Calculated properties

| formula | space group | system | theory | remark | result |
|---|---|---|---|---|---|
| zinc-blende Si₀.₅Ge₀.₅ | No. 216 | Hᵢ–Oᵢ center, ordered compound, not a random alloy, M_tot(q = 0) = 1 μB, M_tot(q = -1) = 0 μB | DD-r2SCAN | one charge is never the lowest (negative U); such values missed their lab check | vertical transition energy for radiative electron capture, initial charge state 0 0.18 eV; vertical hole photoionization energy of the defect in charge state 0 0.92 eV |
| amorphous indium gallium zinc oxide with an atomic ratio of In:Ga:Zn = 3:2:1 | - | O atom (bonded to 3 In and 1 Zn; 2.86 Å from the defect) at an O vacancy (charge 0; the missing O was bonded to 1 In, 1 Ga and 1 Zn; nearest metals In at 1.8 Å, Ga at 2.5 Å, Zn at 2.6 Å, Zn at 2.7 Å and In at 3.3 Å) | HSE06 on r2SCAN geometries | such values missed their lab check; a learned potential made the glass; it may ionize in a larger cell | ¹⁷O quadrupole coupling constant (C_Q) 3.32 MHz |
| α-cristobalite SiO2(101) with 4.9 single silanols per nm² | - | band of the O-H stretch of OH bonded to C and Hf (one mode per cell) at the reacting site after the step O-HfCl3* + glycol → O-HfCl2(OCH2CH2OH)* + HCl (earlier: HfCl4 binds at O-H and loses Cl as HCl), 1.6 nm² cell | r2SCAN+rVV10 | not checked against measurements; the product may have lower forms | integrated IR absorption intensity per cell, polarised along the surface normal 41 km/mol |
| amorphous Si₃N₄ surface bearing 4.3 F nm⁻² and 4.3 NH nm⁻² | - | C atom (bonded to 3 H and C) of intact adsorbed EtOH, adsorbate coverage of 0.86 per nm² | r2SCAN on r2SCAN+rVV10 geometries | one small patch, and a learned potential made the glass; the surface is metastable, as it has a lower form | ground-state partial charge on C from Bader analysis 0.09 e; atoms-in-molecules (AIM) charge on C with the core vacancy present and its charge counted -1.09 e; extra electrons in the adsorbate's Bader volumes with the core hole relative to the ground state (overestimate of charge transfer) 0.10 |
| amorphous HfOF₂ | - | reaction Hf* + 4 F* + Zn(C2H5)2(g) → Hf vacancy + HfF3(C2H5)(g) + ZnF(C2H5)(g) at a top Hf atom (originally bonded to 6 F), lateral cell area of 1.39 nm² | RPBE//r2SCAN+rVV10 | r2SCAN+rVV10 missed its lab check on which materials etch; one site of one small amorphous model | ΔE_rxn per atom removed (overall reaction) 1.79 eV |
| Ru(acac)3/O₃ thermal ALD of Ru on the Ru(101̄1) substrate with an extra H₂ step ending each cycle | - | doses: 10 Pa for 2 s then 100 Pa for 10 s then 100 Pa for 10 s, with 5 s purges, acac: acetylacetonate | a mean-field microkinetic model on r2SCAN+rVV10//rev-vdW-DF2 (worse than guessing on published processes) | this model missed its lab check; the precursor already loosens a ligand as it lands; the model has no sink for the precursor's carbon, so any that stays limits growth; saturation is unsure, as dense layers rebuild the surface; self-limited growth | net growth per cycle of ruthenium at a deposition temperature of 200 °C 0.74 atoms/nm²; net growth per cycle of ruthenium at a deposition temperature of 300 °C 1.3 atoms/nm²; net growth per cycle of ruthenium at a deposition temperature of 400 °C 1.5 atoms/nm² |
| SiH₂I₂* → SiHI₂* + H* on Co/Si-terminated CoSi(100) with 4.3 preadsorbed PF₃ per nm² | - | simulation cell of 1.17 nm² in the surface plane | RPBE//rev-vdW-DF2 | the reactant is unbound in this method, so this means little | activation energy (Ea) relative to the adsorbed reactant state 1.13 eV |
| hexagonal GeO₂ | - | Moᵢ defect, ground-state configuration along the migration path | DFT-PBEsol | a rival form or path lies close; the supercell may bias an open shell's anisotropy; not checked against measurements | lowest principal value of the force dipole tensor at defect charge q = +2, Fermi level at the top of the valence band (positive when it dilates the crystal) 2.6 eV; intermediate principal value of the elastic dipole tensor (positive = expansive) for charge state +2, Fermi level at the VBM 5.8 eV; largest eigenvalue of the defect force-dipole tensor at charge +2, with the Fermi level at the valence band edge (positive when the defect expands the lattice) 8.8 eV |
| tetragonal tin oxide SnO₂ | No. 136 | rutile structure, uniaxial tensile stress along [001] | DFT-PBEsol | not checked against measurements; in r2SCAN an instability sets in before the peak | engineering strain corresponding to the ideal tensile strength 30 % |
| non-crystalline In-Zn oxide of metal composition In:Zn = 1:1 | - | O atom (bonded to 2 In and 1 Zn; 2.74 Å from the defect) at an O vacancy holding one H (charge +1; as H on metal; the missing O was bonded to 2 In and 2 Zn; nearest metals Zn at 1.9 Å, In at 2.1 Å, Zn at 2.6 Å, In at 3.0 Å and In at 3.6 Å) | DFT-r2SCAN | not checked against measurements; a learned potential made the glass; without the cell's charged background, about 0.2 eV higher per unit of positive charge; with the core hole its sign may differ | initial-state O 1s core-level binding energy shift relative to the O average in the defect-free film -0.38 eV; ΔEB(O 1s, initial state) with respect to the same site in the defect-free cell -0.02 eV |
| initially unpassivated palladium (111) surface with chlorine adsorbed to an areal density of 7.6 atoms/nm² | - | lateral cell area of 0.79 nm² | r2SCAN+rVV10 | its electronic state is in doubt; r2SCAN+rVV10's magnetism here may be an artefact | average Bader partial charge on added Cl in an fcc hollow with 3-fold Pd coordination -0.37 e; average d(Cl–Pd) (added Cl at fcc site, bound to 3 Pd) 2.510 Å |
| zinc-blende InP | No. 216 | P_In–P_In center, charge -1, spin 1/2, about C1 symmetry, nucleus: In with 4 P at 2.56 to 2.57 Å, 4.45 Å from the atom with the most spin | DFT-HSE06 | this charge is never the stable one; the isotropic part lacks core polarization | smallest-magnitude principal value of the ¹¹⁵In hyperfine tensor 96.6 MHz; intermediate-magnitude principal value of the ¹¹⁵In hyperfine tensor 101 MHz; principal ¹¹⁵In hyperfine coupling constant of largest magnitude 125 MHz |